gas-phase reaction Al(EtCp)Cl2 → Al(cyclo[C(CH2)CHCHCHCH])Cl2 + CH3; optB88-vdW//PBE0-D3(BJ) (remark: not checked against measurements); molar enthalpy of reaction at 298 K 297.9 kJ mol⁻¹
gas-phase reaction Y(nPr)3 → YH(nPr)2 + propene; ωB97M-V//PBE0-D3(BJ) (remark: not checked against measurements); reaction enthalpy change, ΔH<sub>rxn</sub> (298 K) 101.7 kJ mol⁻¹; Gibbs free energy of reaction at 298 K and 1 bar 49 kJ mol⁻¹; Gibbs free energy of reaction at 500 K and 1 bar 11 kJ mol⁻¹; Gibbs free energy of reaction at 700 K and 1 bar -27 kJ mol⁻¹
gas-phase reaction Hf(CH3)2Cp2 + SiH(OSiH3)3 → HfH(CH3)Cp2 + Si(CH3)(OSiH3)3, second reactant: a molecular model of a hydride; surface modeled: silica; PBE0-D3(BJ)//ωB97X-D3(BJ) (remark: not checked against measurements); enthalpy change from reactants to products at 298 K -32.1 kJ mol⁻¹
ligand redistribution Al(CH<sub>3</sub>)<sub>2</sub>Cl(g) + AlH<sub>3</sub>(g) → AlH(CH<sub>3</sub>)Cl(g) + AlH<sub>2</sub>(CH<sub>3</sub>)(g); r2SCAN-D4//ωB97X-D3(BJ) (remark: not checked against measurements); enthalpy change from reactants to products at 298 K 3.6 kJ mol⁻¹
the gas-phase reaction Cr(hfac)3 + H2O → Cr(OH)(hfac)2 + Hhfac, hfac: hexafluoroacetylacetonato; PBE0-D3(BJ) (remark: not checked against measurements); reaction enthalpy change, ΔH<sub>rxn</sub> (298 K) 142.1 kJ mol⁻¹; entropy change of the reaction at 298 K and 1 bar 77 J/(mol K)
gas-phase reaction MoCpEt(CO)3 + SiH4 → MoCpH(CO)3 + SiH3Et; CCSD(T)//PBE0-D3(BJ) (remark: not checked against measurements); reaction enthalpy change, ΔH<sub>rxn</sub> (298 K) -66.9 kJ mol⁻¹
gas-phase reaction SiCl3(CH2CH2CH3) + Si(O)(OSiH3)2 → SiCl(OSiH3)2(OSiCl2(CH2CH2CH3)), second reactant: a molecular model of a silanone, which is an Si=O; surface modeled: silica; r2SCAN-D4//ωB97X-D3(BJ) (remark: not checked against measurements); enthalpy change from reactants to products at 298 K -318.8 kJ mol⁻¹
the gas-phase reaction Si(NEtMe)4 + H2S → Si(NEtMe)3(SH) + HNEtMe; ωB97M(2)//PBE0-D3(BJ) (remark: not checked against measurements); reaction enthalpy change, ΔH<sub>rxn</sub> (298 K) 4.3 kJ mol⁻¹